When Co on the Cr site (Co_Cr) in L12 CrPd3 (1 in every 8 substituted) is calculated with GGA-PBEsol, the density of states within about 0.4 eV of the Fermi level is 1.236 states/eV per atom, the spin polarisation near the Fermi level is 13.82 % and the largest spin moment on one atom is 3.083 μB.
When Zr on the Ti site (Zr_Ti) (4-fold site) in Ti8C5 (R-3m) (12.5% Zr substitution) is calculated with r²SCAN, the density of states within about 0.4 eV of the Fermi level is 0.480 states/eV per atom.
When a neutral Zn antisite on the Ti site (Zn_Ti) (next to 3 N) in Ti3ZnCN (P-3m1) (cell size N_atoms = 48) is calculated with HISS, the density of states within about 0.4 eV of the Fermi level is 0.290 states/eV per atom.
When ScIrBi (F-43m) is calculated with r²SCAN, the density of states within about 0.4 eV of the Fermi level is 0.768 states/eV per atom.
When Ti8Si2C3N3 (P-3m1) is calculated with LDA, the density of states within about 0.4 eV of the Fermi level is 0.321 states/eV per atom.
We ran GGA-PBEsol on Pd2Au3In (Fddd) and found that its density of states within about 0.4 eV of the Fermi level is 0.332 states/eV per atom, its shear modulus (Hill average) is 36.02 GPa, its Young's modulus (Hill average) is 100.8 GPa and its Poisson's ratio (Hill average) is 0.400.
When a neutral vacant Pd site (Va_Pd) (site 2 of 3) in Ba2Pd4AuSb3 (P-4m2) (cell size N_atoms = 30) is calculated with GGA-PBEsol, the density of states within about 0.4 eV of the Fermi level is 0.517 states/eV per atom.
When a neutral vacant Ru site (Va_Ru) in Ta2W2Ru (I4/mmm) (cell size N_atoms = 25) is calculated with rMS-RPBEl, the density of states within about 0.4 eV of the Fermi level is 0.542 states/eV per atom.
We ran GGA-PBEsol on SrAu2ZnAl (F222) and found that its density of states within about 0.4 eV of the Fermi level is 0.468 states/eV per atom.
When Hf on the In site (Hf_In) (11-fold site) in Pt2In3 (P-3m1) (11.1% Hf substitution) is calculated with GGA-PBEsol, the density of states within about 0.4 eV of the Fermi level is 0.274 states/eV per atom.
We ran r²SCAN on Mg on the Ti site (Mg_Ti) (13-fold site) in Ti3FeIr2 (P4/mmm) (8.33% Mg substitution) and found that its density of states within about 0.4 eV of the Fermi level is 0.650 states/eV per atom.
We ran HSE on NiCu4 (I4/mmm) and found that its density of states within about 0.4 eV of the Fermi level is 0.325 states/eV per atom.
We ran HSE on a neutral vacant Ge site (Va_Ge) (next to 2 C) in Ge3C2 (Imm2) (cell size N_atoms = 30) and found that its density of states within about 0.4 eV of the Fermi level is 0.118 states/eV per atom.
We ran HSE on Sr2Pd2Zn3 (C2/m) and found that its density of states within about 0.4 eV of the Fermi level is 0.372 states/eV per atom.
When a neutral S vacancy (site 3 of 6) in NbW3S6Te2 (Cm) (24-atom cell) is calculated with MS0 (remark: doubtful: the average over energy may be far from the value at the Fermi level itself, and can even change the other way), the density of states within about 0.4 eV of the Fermi level is 0.165 states/eV per atom.
We ran r²SCAN on MgZrRhZn (F-43m) and found that its density of states within about 0.4 eV of the Fermi level is 0.606 states/eV per atom.